Relaxed structures from a DFT study of these cases:
- V on Si's site with added H near the interface of nitrided SiO2 on the polar faces of 4H-SiC
- V on Si's site near the interface of nitrided SiO2 on the polar faces of 4H-SiC

They can include metastable forms and reference structures, such as a clean host or a free molecule. Learned potentials proposed many of the starting structures, and made any amorphous part.

A periodic cell (C83H3N13O62Si121V, charge +1), relaxed in r2SCAN:
283
Lattice="11.0972 0 0 -0.4268 11.089 0 -0.4669 -0.38 26.8402" pbc="T T T"
C 7.981 0.707 0.546
C 2.021 2.065 0.715
C 3.281 7.294 0.694
C 0.204 7.954 0.686
C 10.124 2.946 0.797
C 6.337 6.52 0.755
N 5 1.383 0.926
C 1.211 5.064 0.865
N 8.37 8.792 0.889
N 5.401 9.572 0.868
N 2.445 10.256 0.944
N 10.539 10.977 0.899
N 7.09 3.613 0.974
N 4.188 4.29 0.975
N 9.245 5.83 1.01
Si 7.099 10.014 1.249
Si 9.723 1.142 1.304
Si 6.676 1.908 1.347
Si 5.023 7.858 1.275
Si 1.99 8.556 1.328
Si 10.041 9.294 1.29
Si 1.572 0.33 1.356
Si 3.752 2.594 1.357
Si 0.759 3.338 1.421
Si 8.772 4.141 1.427
Si 5.837 4.783 1.433
Si 2.94 5.521 1.424
Si 8.044 7.082 1.401
Si 4.135 10.764 1.357
Si -0.163 6.256 1.463
C 9.678 1.139 3.214
C 6.705 1.862 3.244
C 4.989 7.778 3.198
C 1.988 8.503 3.23
C 10.12 9.245 3.21
C 7.124 10.034 3.186
C 4.138 10.739 3.25
C 1.573 0.384 3.251
C 3.708 2.597 3.26
C 0.741 3.34 3.293
C 8.826 4.094 3.3
C 5.851 4.834 3.304
C 2.878 5.569 3.296
C -0.124 6.294 3.318
C 7.975 7.063 3.28
Si 8.832 10.492 3.84
Si 6.272 0.146 3.873
Si 3.283 0.875 3.883
Si 0.294 1.611 3.877
Si 8.402 2.359 3.884
Si 5.422 3.095 3.894
Si 2.449 3.835 3.907
Si 10.542 4.567 3.917
Si 7.552 5.335 3.918
Si 4.579 6.069 3.901
Si 1.587 6.792 3.903
Si 9.685 7.544 3.9
Si 6.694 8.303 3.856
Si 3.706 9.011 3.858
Si 0.717 9.743 3.865
C 6.272 0.143 5.783
C 3.287 0.879 5.785
C 0.294 1.614 5.775
C 8.406 2.357 5.784
C 5.428 3.099 5.79
C 2.443 3.84 5.798
C 10.543 4.576 5.802
C 7.552 5.331 5.804
C 4.575 6.069 5.795
C 1.583 6.796 5.8
C 9.683 7.542 5.793
C 6.69 8.288 5.772
C 3.707 9.01 5.774
C 0.722 9.741 5.771
C 8.831 10.486 5.754
Si 1.577 0.376 6.376
Si 9.683 1.116 6.382
Si 6.702 1.865 6.41
Si 3.724 2.607 6.4
Si 0.729 3.343 6.395
Si 8.827 4.091 6.4
Si 5.847 4.831 6.417
Si 2.872 5.57 6.41
Si -0.133 6.31 6.404
Si 7.973 7.056 6.413
Si 4.99 7.79 6.413
Si 2.004 8.518 6.411
Si 10.111 9.263 6.399
Si 7.123 10.004 6.401
Si 4.138 10.735 6.402
C 1.58 0.374 8.27
C 9.683 1.113 8.272
C 6.702 1.869 8.309
C 3.731 2.61 8.291
C 0.727 3.347 8.287
C 8.821 4.096 8.28
C 5.843 4.828 8.314
C 2.873 5.569 8.298
C -0.138 6.316 8.288
C 7.976 7.052 8.314
C 4.988 7.785 8.313
C 2.001 8.518 8.323
C 10.114 9.265 8.305
C 7.122 10.001 8.305
C 4.137 10.735 8.312
Si -0.126 -0.1 8.9
Si 7.981 0.634 8.931
Si 4.996 1.374 8.937
Si 2.028 2.096 8.851
Si 10.084 2.847 8.86
Si 7.126 3.6 8.935
Si 4.141 4.335 8.947
Si 1.159 5.105 8.886
Si 9.262 5.812 8.931
Si 6.268 6.553 8.945
Si 0.287 8.026 8.947
Si 8.406 8.778 8.939
Si 5.417 9.5 8.946
Si 2.428 10.242 8.925
Si 3.286 7.286 8.955
C 2.051 2.098 10.725
C 10.078 2.846 10.715
C -0.131 -0.096 10.819
C 7.988 0.638 10.837
C 4.996 1.373 10.84
C 7.133 3.604 10.835
C 1.161 5.114 10.755
C 9.267 5.808 10.839
C 6.27 6.552 10.846
C 8.412 8.787 10.84
C 4.141 4.333 10.864
C 3.276 7.277 10.87
C 0.275 8.018 10.863
C 5.409 9.491 10.855
C 2.432 10.222 10.857
Si 0.709 3.356 11.156
Si 8.855 4.076 11.446
Si 7.985 7.051 11.448
V 1.585 0.417 11.523
Si 9.695 1.17 11.453
Si 6.704 1.884 11.455
Si 3.727 2.608 11.489
Si 5.865 4.829 11.49
Si 2.84 5.544 11.502
Si -0.13 6.277 11.499
Si 4.984 7.756 11.507
Si 1.971 8.478 11.511
Si 10.115 9.263 11.498
Si 7.119 10.006 11.47
Si 4.159 10.743 11.488
C 0.743 3.321 12.881
C 9.726 1.174 13.345
C 6.686 1.888 13.324
C 7.996 7.061 13.312
C 3.692 2.611 13.392
C 8.901 4.053 13.365
C 5.904 4.835 13.403
C 2.824 5.503 13.438
C 4.967 7.725 13.428
C 1.968 8.483 13.387
C 10.113 9.311 13.4
C 7.112 10.012 13.356
C 4.141 10.715 13.373
C -0.128 6.253 13.452
C 1.596 0.411 13.565
Si 0.352 1.842 13.92
Si 8.405 2.364 13.945
Si 2.217 3.739 13.903
Si -0.377 4.388 13.909
Si 7.661 5.335 13.941
Si 6.264 0.164 13.972
Si 3.352 0.891 14.049
Si 5.432 3.134 14.014
Si 9.672 7.58 13.979
Si 6.698 8.265 13.99
Si 3.686 8.981 13.951
Si 8.804 10.554 13.963
Si 4.553 5.965 14.072
Si 1.567 6.727 14.106
Si 0.716 9.723 14.107
C 0.736 3.311 15.202
H 6.709 8.261 15.47
O 8.402 2.194 15.581
O 7.953 5.453 15.552
O 3.482 8.945 15.57
O 8.567 10.745 15.595
N 6.315 0.416 15.71
O 3.658 0.976 15.665
O 4.548 5.682 15.708
N 9.501 7.777 15.685
N 5.389 3.112 15.769
N 0.736 9.415 15.844
N 1.635 6.79 15.879
Si 7.938 0.759 16.221
Si 5.079 1.476 16.328
H 0.715 3.278 16.291
Si 2.138 8.429 16.325
Si 8.987 6.318 16.453
O 10.362 5.442 16.703
Si -0.628 8.773 16.728
Si 5.014 4.504 16.756
Si 0.612 6.249 17.201
O 6.127 5.183 17.726
O 0.029 7.678 17.741
O 7.928 0.875 17.795
O 3.913 3.933 17.84
O 8.228 6.774 17.771
O 2.602 8.405 17.845
O 9.753 9.69 17.846
O 4.929 1.533 17.939
Si 6.877 6.357 18.547
O 1.162 5.649 18.621
O 5.96 7.685 18.699
O 0.285 0.648 18.832
Si 3.999 2.598 18.776
O 2.522 1.983 18.969
Si 10.011 10.473 19.238
Si 7.623 0.391 19.303
O 6.028 10.347 19.335
Si 2.473 8.85 19.383
O 2.076 10.416 19.372
Si 1.726 0.736 19.578
O 9.005 -0.239 19.81
Si 5.54 8.843 19.758
O 7.436 5.814 19.951
Si 0.684 6.37 20.044
O 3.952 8.778 20.016
O 10.143 6.216 20.124
O 1.433 7.83 20.107
O 7.41 1.743 20.155
O 4.623 2.829 20.235
O -0.373 9.805 20.568
Si 8.807 5.525 20.768
O 8.928 3.898 20.88
O 1.422 0.859 21.177
O 6.24 8.448 21.152
Si 7.919 2.716 21.361
O 1.195 5.642 21.401
Si 5.126 2.626 21.757
Si 0.211 10.671 21.838
O 6.548 3.39 21.923
O 5.43 1.078 22.155
O 8.574 6.151 22.229
O 7.588 10.435 22.17
O 8.654 1.841 22.512
Si 6.604 9.21 22.515
O 10.525 0.044 22.779
O 3.981 3.127 22.764
O 1.263 9.9 22.803
Si 8.971 0.331 23.01
Si 1.294 5.782 23.005
O 5.299 9.81 23.249
O 2.35 6.924 23.444
Si 5.272 0.24 23.532
Si 7.726 6.619 23.501
O 7.334 8.173 23.469
O 1.827 4.376 23.569
O 6.393 5.713 23.667
O -0.1 6.135 23.733
O 3.712 0.23 23.873
Si 3.183 3.666 24.05
Si 2.033 10.358 24.162
O 8.624 0.015 24.578
O 4.588 7.323 24.71
O 6.135 0.869 24.775
O 4.198 4.684 24.793
Si 5.295 5.866 24.832
O 8.631 6.537 24.818
Si 2.99 7.527 24.791
O 2.57 9.061 24.94
O 1.499 0.131 25.128
O 2.649 2.535 25.079
Si 10.123 6.056 25.092
O -0.059 2.161 25.207
O 8.262 2.374 25.35
Si 7.595 0.87 25.508
O 9.981 4.474 25.463
Si 1.419 1.655 25.676
Si 9.729 2.916 25.815
O 2.518 6.703 26.12
O -0.29 7.149 26.119
O 6.135 5.864 26.21
H 0.788 4.691 26.615

A periodic cell (C83H3N13O62Si121V, net moment 1 μB), relaxed in r2SCAN:
283
Lattice="11.0972 0 0 -0.4268 11.089 0 -0.4669 -0.38 26.8402" pbc="T T T"
C 7.982 0.706 0.543
C 2.022 2.063 0.715
C 3.282 7.293 0.695
C 0.204 7.953 0.686
C 10.125 2.944 0.796
C 6.337 6.52 0.756
N 5 1.382 0.922
C 1.211 5.063 0.863
N 8.37 8.791 0.887
N 5.401 9.57 0.866
N 2.445 10.254 0.941
N 10.539 10.975 0.897
N 7.09 3.613 0.97
N 4.188 4.289 0.972
N 9.246 5.829 1.005
Si 9.724 1.14 1.307
Si 6.676 1.907 1.349
Si 5.023 7.857 1.28
Si 1.99 8.555 1.332
Si 10.042 9.293 1.295
Si 7.099 10.012 1.253
Si 1.572 0.329 1.36
Si 3.753 2.593 1.361
Si 0.759 3.337 1.425
Si 8.772 4.141 1.429
Si 5.837 4.782 1.435
Si 2.94 5.519 1.426
Si 8.044 7.081 1.404
Si 4.135 10.762 1.36
Si -0.162 6.255 1.465
C 1.573 0.382 3.249
C 9.678 1.138 3.212
C 6.705 1.861 3.24
C 4.989 7.777 3.198
C 1.988 8.501 3.229
C 10.121 9.243 3.209
C 7.124 10.033 3.184
C 4.138 10.738 3.248
C 3.708 2.596 3.258
C 0.741 3.339 3.291
C 8.826 4.093 3.296
C 5.851 4.833 3.301
C 2.878 5.568 3.294
C -0.124 6.292 3.316
C 7.975 7.062 3.278
Si 8.832 10.491 3.844
Si 6.272 0.145 3.876
Si 3.283 0.874 3.889
Si 0.295 1.609 3.882
Si 8.402 2.358 3.886
Si 5.423 3.094 3.897
Si 2.449 3.834 3.911
Si 10.542 4.566 3.92
Si 7.552 5.333 3.921
Si 4.578 6.067 3.905
Si 1.587 6.79 3.907
Si 9.685 7.543 3.904
Si 6.694 8.302 3.86
Si 3.706 9.01 3.863
Si 0.717 9.743 3.872
C 6.272 0.142 5.779
C 3.287 0.878 5.783
C 0.295 1.612 5.773
C 8.406 2.357 5.78
C 5.429 3.099 5.786
C 2.443 3.839 5.795
C 10.542 4.575 5.798
C 7.552 5.33 5.802
C 4.575 6.068 5.794
C 1.583 6.794 5.797
C 9.683 7.54 5.79
C 6.69 8.287 5.77
C 3.706 9.008 5.772
C 0.722 9.74 5.771
C 8.831 10.484 5.752
Si 1.577 0.376 6.392
Si 9.683 1.116 6.387
Si 6.702 1.864 6.414
Si 3.726 2.605 6.405
Si 0.729 3.341 6.401
Si 8.827 4.089 6.404
Si 5.847 4.829 6.421
Si 2.871 5.567 6.416
Si -0.134 6.308 6.409
Si 7.973 7.055 6.417
Si 4.989 7.789 6.418
Si 2.003 8.516 6.418
Si 10.112 9.261 6.405
Si 7.124 10.003 6.405
Si 4.138 10.734 6.408
C 1.581 0.374 8.276
C 9.682 1.113 8.265
C 6.701 1.867 8.306
C 3.734 2.61 8.283
C 0.728 3.346 8.281
C 8.822 4.095 8.278
C 5.843 4.827 8.312
C 2.872 5.566 8.298
C -0.139 6.314 8.287
C 7.975 7.05 8.312
C 4.987 7.784 8.313
C 2 8.514 8.317
C 10.113 9.262 8.298
C 7.122 9.999 8.303
C 4.138 10.733 8.306
Si -0.129 -0.101 8.917
Si 7.983 0.634 8.934
Si 4.993 1.371 8.939
Si 2.032 2.098 8.873
Si 10.088 2.844 8.864
Si 7.126 3.598 8.937
Si 1.157 5.102 8.893
Si 9.262 5.811 8.933
Si 6.267 6.552 8.947
Si 8.408 8.777 8.942
Si 2.429 10.238 8.945
Si 4.14 4.331 8.951
Si 3.282 7.284 8.96
Si 0.286 8.027 8.95
Si 5.414 9.502 8.95
C 2.061 2.15 10.717
C 10.081 2.843 10.715
C -0.159 -0.117 10.801
C 7.984 0.639 10.835
C 4.991 1.37 10.839
C 7.132 3.602 10.834
C 1.154 5.122 10.758
C 9.264 5.806 10.837
C 6.27 6.55 10.845
C 8.406 8.777 10.84
C 2.44 10.192 10.843
C 4.149 4.336 10.864
C 3.275 7.267 10.87
C 0.272 8.019 10.862
C 5.409 9.491 10.856
Si 0.723 3.352 11.156
Si 9.708 1.153 11.443
Si 8.859 4.07 11.441
Si 7.983 7.05 11.445
Si 6.698 1.878 11.45
Si 3.712 2.61 11.476
Si 5.863 4.829 11.486
Si 2.84 5.542 11.498
Si -0.131 6.284 11.494
Si 4.98 7.756 11.502
Si 1.976 8.487 11.503
Si 10.111 9.276 11.487
Si 7.118 10.004 11.465
Si 4.134 10.736 11.483
V 1.583 0.427 11.559
C 0.736 3.314 12.886
C 9.726 1.174 13.341
C 6.684 1.888 13.321
C 7.996 7.061 13.312
C 3.689 2.61 13.396
C 8.899 4.054 13.363
C 5.902 4.836 13.4
C 2.822 5.506 13.435
C -0.132 6.256 13.448
C 4.965 7.727 13.425
C 1.962 8.489 13.391
C 10.116 9.315 13.401
C 7.112 10.013 13.354
C 4.133 10.718 13.379
C 1.591 0.428 13.66
Si 0.355 1.838 13.947
Si 8.408 2.362 13.934
Si 2.211 3.74 13.903
Si -0.376 4.388 13.906
Si 7.659 5.334 13.935
Si 3.68 8.985 13.948
Si 6.259 0.164 13.965
Si 5.426 3.133 14.005
Si 9.674 7.585 13.972
Si 6.696 8.267 13.983
Si 8.809 10.556 13.955
Si 3.336 0.891 14.074
Si 4.55 5.967 14.063
Si 1.562 6.731 14.096
Si 0.717 9.748 14.12
C 0.725 3.336 15.208
H 6.709 8.261 15.464
O 8.408 2.196 15.575
O 7.944 5.451 15.552
O 3.483 8.933 15.573
O 8.577 10.741 15.594
N 6.327 0.416 15.71
O 3.68 0.984 15.69
O 4.551 5.685 15.706
N 9.504 7.77 15.686
N 5.404 3.117 15.767
N 1.628 6.778 15.878
N 0.736 9.402 15.861
Si 7.95 0.758 16.208
Si 5.102 1.482 16.327
H 0.706 3.319 16.297
Si 2.136 8.416 16.319
Si 8.982 6.314 16.446
Si 5.016 4.505 16.743
O 10.35 5.434 16.719
Si -0.626 8.76 16.729
Si 0.607 6.24 17.195
O 6.12 5.181 17.731
O 7.943 0.875 17.788
O 3.914 3.933 17.834
O 8.225 6.771 17.769
O 0.024 7.665 17.753
O 2.607 8.381 17.843
O 4.962 1.544 17.945
O 9.749 9.675 17.853
Si 6.874 6.356 18.539
O 1.159 5.64 18.622
O 5.959 7.685 18.697
O 0.288 0.643 18.827
Si 4.01 2.598 18.765
O 2.536 1.969 18.957
Si 10.011 10.469 19.232
Si 7.629 0.394 19.289
O 6.036 10.348 19.332
Si 2.476 8.839 19.372
O 2.073 10.404 19.362
Si 1.733 0.728 19.563
O 9.01 -0.228 19.813
Si 5.542 8.845 19.751
O 7.431 5.818 19.951
Si 0.683 6.368 20.035
O 3.954 8.782 20.014
O 7.407 1.743 20.148
O 10.141 6.218 20.126
O 1.439 7.825 20.111
O 4.615 2.835 20.235
O -0.374 9.804 20.568
Si 8.803 5.526 20.762
O 8.924 3.898 20.874
O 6.241 8.45 21.147
O 1.431 0.856 21.165
Si 7.916 2.715 21.352
O 1.189 5.639 21.398
Si 5.124 2.626 21.751
Si 0.214 10.674 21.83
O 6.546 3.389 21.919
O 5.429 1.078 22.151
O 8.572 6.145 22.228
O 7.595 10.431 22.169
O 8.652 1.841 22.505
Si 6.606 9.209 22.509
O 10.53 0.054 22.771
O 3.982 3.125 22.765
O 1.263 9.904 22.8
Si 8.974 0.333 23.006
Si 1.289 5.781 23
O 5.302 9.811 23.244
O 2.343 6.924 23.442
Si 5.275 0.241 23.529
Si 7.724 6.615 23.498
O 7.332 8.168 23.465
O 1.826 4.376 23.563
O 6.391 5.709 23.666
O -0.104 6.132 23.732
O 3.715 0.23 23.871
Si 3.181 3.666 24.049
Si 2.034 10.36 24.158
O 8.628 0.016 24.574
O 4.585 7.322 24.694
O 6.14 0.868 24.77
O 4.196 4.685 24.79
Si 5.293 5.867 24.83
O 8.63 6.536 24.816
Si 2.987 7.526 24.788
O 2.57 9.062 24.933
O 1.501 0.133 25.124
O 2.647 2.534 25.075
Si 10.122 6.054 25.094
O -0.058 2.161 25.205
O 8.264 2.372 25.346
Si 7.599 0.868 25.509
O 9.979 4.471 25.458
Si 1.418 1.654 25.68
Si 9.73 2.914 25.818
O 2.522 6.704 26.118
O -0.291 7.15 26.116
O 6.131 5.871 26.206
H 0.789 4.689 26.613

A periodic cell (C83H3N13O62Si121V, charge -1, net moment 2 μB), relaxed in r2SCAN:
283
Lattice="11.0972 0 0 -0.4268 11.089 0 -0.4669 -0.38 26.8402" pbc="T T T"
C 7.983 0.707 0.541
C 2.022 2.065 0.714
C 3.283 7.295 0.695
C 0.205 7.955 0.686
C 10.125 2.946 0.795
C 6.336 6.523 0.756
N 5.001 1.383 0.919
C 1.211 5.064 0.86
N 8.371 8.792 0.884
N 5.401 9.572 0.863
N 2.446 10.256 0.938
N 10.54 10.977 0.894
N 7.09 3.615 0.965
N 4.189 4.291 0.968
N 9.246 5.832 1
Si 9.725 1.141 1.31
Si 5.023 7.86 1.286
Si 1.99 8.557 1.335
Si 10.042 9.295 1.298
Si 7.1 10.012 1.257
Si 1.573 0.33 1.364
Si 6.676 1.909 1.35
Si 3.754 2.595 1.365
Si 0.759 3.339 1.427
Si 8.771 4.143 1.431
Si 5.837 4.784 1.436
Si 2.94 5.521 1.428
Si 8.045 7.083 1.406
Si 4.135 10.764 1.364
Si -0.162 6.257 1.466
C 1.574 0.384 3.247
C 9.679 1.14 3.21
C 6.706 1.862 3.236
C 4.989 7.78 3.198
C 1.988 8.503 3.228
C 10.121 9.245 3.207
C 7.125 10.035 3.182
C 4.138 10.739 3.247
C 3.709 2.597 3.255
C 0.741 3.341 3.289
C 8.826 4.095 3.293
C 5.851 4.836 3.298
C 2.878 5.57 3.291
C -0.123 6.294 3.312
C 7.975 7.064 3.276
Si 8.833 10.493 3.848
Si 6.273 0.147 3.88
Si 3.283 0.875 3.894
Si 0.296 1.61 3.887
Si 8.402 2.36 3.889
Si 5.424 3.096 3.898
Si 2.449 3.835 3.914
Si 10.541 4.569 3.921
Si 7.552 5.335 3.923
Si 4.578 6.069 3.909
Si 1.587 6.792 3.91
Si 9.686 7.545 3.907
Si 6.695 8.304 3.864
Si 3.706 9.013 3.868
Si 0.718 9.745 3.877
C 8.832 10.487 5.749
C 6.273 0.145 5.777
C 3.287 0.879 5.782
C 0.296 1.613 5.772
C 8.406 2.359 5.776
C 5.431 3.101 5.779
C 2.444 3.841 5.791
C 10.541 4.578 5.793
C 7.552 5.332 5.799
C 4.575 6.07 5.793
C 1.583 6.795 5.794
C 9.683 7.542 5.787
C 6.69 8.29 5.769
C 3.707 9.01 5.771
C 0.723 9.742 5.769
Si 1.577 0.376 6.408
Si 9.684 1.119 6.393
Si 6.703 1.867 6.417
Si 3.728 2.607 6.407
Si 0.728 3.344 6.404
Si 8.828 4.091 6.407
Si 5.847 4.83 6.424
Si 2.87 5.568 6.421
Si -0.133 6.311 6.413
Si 7.974 7.057 6.421
Si 4.989 7.792 6.423
Si 2.002 8.518 6.425
Si 10.113 9.263 6.411
Si 7.125 10.006 6.411
Si 4.138 10.737 6.416
C 1.581 0.374 8.283
C 9.68 1.117 8.261
C 6.7 1.87 8.303
C 3.739 2.612 8.27
C 0.725 3.351 8.27
C 8.821 4.098 8.276
C 5.844 4.83 8.309
C 2.873 5.567 8.297
C -0.139 6.317 8.286
C 7.976 7.053 8.31
C 4.987 7.786 8.313
C 2.001 8.514 8.312
C 10.114 9.263 8.293
C 7.125 10.002 8.302
C 4.14 10.735 8.303
Si -0.133 -0.099 8.941
Si 7.982 0.64 8.939
Si 4.989 1.373 8.943
Si 2.035 2.105 8.878
Si 10.091 2.845 8.866
Si 7.126 3.599 8.938
Si 1.155 5.101 8.897
Si 9.262 5.813 8.934
Si 6.268 6.555 8.949
Si 8.412 8.78 8.947
Si 4.14 4.329 8.954
Si 3.28 7.286 8.965
Si 0.288 8.034 8.954
Si 5.417 9.506 8.957
Si 2.432 10.236 8.969
C 2.072 2.194 10.688
C 10.082 2.848 10.713
C 10.883 -0.113 10.795
C 7.964 0.649 10.835
C 4.983 1.373 10.839
C 7.133 3.605 10.832
C 1.151 5.13 10.76
C 9.264 5.81 10.835
C 6.273 6.552 10.844
C 8.408 8.773 10.842
C 2.484 10.173 10.836
C 4.158 4.34 10.864
C 3.278 7.263 10.871
C 0.275 8.03 10.861
C 5.426 9.491 10.858
Si 0.736 3.348 11.153
Si 9.7 1.146 11.431
Si 6.685 1.879 11.447
Si 8.863 4.07 11.436
Si 7.984 7.053 11.443
Si 3.694 2.612 11.465
Si 5.864 4.832 11.481
Si 2.842 5.542 11.492
Si -0.127 6.296 11.488
Si 4.982 7.76 11.498
Si 1.986 8.508 11.495
Si 10.114 9.298 11.477
Si 7.124 10.007 11.461
Si 4.131 10.726 11.476
V 1.583 0.441 11.592
C 0.735 3.303 12.885
C 9.724 1.176 13.339
C 6.68 1.89 13.321
C 7.995 7.06 13.313
C 3.68 2.606 13.398
C 8.898 4.056 13.358
C 5.9 4.836 13.397
C 2.821 5.505 13.432
C -0.134 6.257 13.443
C 4.965 7.728 13.424
C 1.959 8.493 13.396
C 10.118 9.315 13.406
C 7.114 10.015 13.354
C 4.128 10.72 13.386
C 1.578 0.424 13.756
Si 8.41 2.361 13.925
Si 2.206 3.738 13.9
Si -0.375 4.384 13.896
Si 7.657 5.332 13.928
Si 3.676 8.987 13.948
Si 8.815 10.559 13.95
Si 6.256 0.164 13.96
Si 0.361 1.83 13.962
Si 5.418 3.131 13.995
Si 9.676 7.587 13.966
Si 6.696 8.27 13.977
Si 3.318 0.887 14.093
Si 4.548 5.968 14.055
Si 1.56 6.731 14.086
Si 0.717 9.76 14.14
C 0.716 3.353 15.208
H 6.71 8.261 15.46
O 8.41 2.201 15.573
O 7.935 5.444 15.551
O 3.485 8.916 15.579
O 8.587 10.74 15.596
N 6.339 0.415 15.711
O 3.698 0.989 15.707
O 4.553 5.689 15.704
N 9.506 7.755 15.688
N 5.412 3.121 15.764
N 1.624 6.759 15.879
N 0.736 9.376 15.885
Si 7.96 0.76 16.197
Si 5.119 1.486 16.324
H 0.696 3.353 16.297
Si 2.136 8.396 16.316
Si 8.98 6.302 16.439
Si 5.014 4.503 16.732
O 10.339 5.417 16.732
Si -0.623 8.736 16.736
Si 0.603 6.222 17.19
O 6.111 5.175 17.738
O 7.958 0.875 17.783
O 3.911 3.932 17.828
O 8.225 6.759 17.768
O 0.017 7.64 17.768
O 2.612 8.351 17.845
O 4.989 1.553 17.95
O 9.741 9.649 17.864
Si 6.872 6.35 18.532
O 1.157 5.622 18.623
O 5.961 7.683 18.694
O 0.291 0.628 18.819
Si 4.016 2.596 18.752
O 2.547 1.953 18.945
Si 10.01 10.459 19.227
Si 7.635 0.395 19.278
O 6.044 10.345 19.329
Si 2.48 8.823 19.364
O 2.075 10.388 19.357
Si 1.739 0.715 19.547
Si 5.545 8.844 19.744
O 9.016 -0.22 19.816
O 7.425 5.818 19.951
Si 0.681 6.361 20.026
O 3.957 8.78 20.013
O 7.403 1.74 20.144
O 10.138 6.215 20.13
O 1.444 7.815 20.116
O 4.605 2.839 20.233
O -0.377 9.798 20.57
Si 8.798 5.525 20.757
O 8.92 3.897 20.872
O 6.243 8.45 21.143
O 1.437 0.851 21.152
Si 7.911 2.713 21.346
O 1.182 5.633 21.395
Si 5.118 2.626 21.744
Si 0.216 10.675 21.823
O 6.542 3.388 21.914
O 5.425 1.079 22.147
O 8.568 6.141 22.226
O 7.603 10.425 22.17
O 8.645 1.84 22.502
Si 6.608 9.208 22.505
O 10.534 0.064 22.765
O 3.981 3.124 22.764
O 1.262 9.909 22.798
Si 8.977 0.334 23.003
Si 1.284 5.78 22.996
O 5.305 9.813 23.239
O 2.336 6.924 23.439
Si 5.277 0.242 23.526
Si 7.723 6.611 23.497
O 7.327 8.165 23.463
O 1.824 4.377 23.562
O 6.39 5.705 23.665
O -0.107 6.131 23.73
O 3.718 0.229 23.871
Si 3.179 3.666 24.047
Si 2.034 10.363 24.157
O 8.632 0.017 24.572
O 4.582 7.322 24.677
O 6.145 0.868 24.763
O 4.194 4.686 24.786
Si 5.29 5.869 24.828
O 8.629 6.535 24.813
Si 2.984 7.526 24.785
O 2.569 9.062 24.927
O 1.501 0.136 25.12
O 2.646 2.534 25.071
Si 10.121 6.054 25.096
O -0.057 2.163 25.204
O 8.267 2.372 25.342
Si 7.602 0.867 25.511
O 9.978 4.47 25.453
Si 1.418 1.655 25.684
Si 9.73 2.914 25.82
O 2.526 6.706 26.115
O -0.291 7.152 26.113
O 6.126 5.88 26.203
H 0.79 4.69 26.611
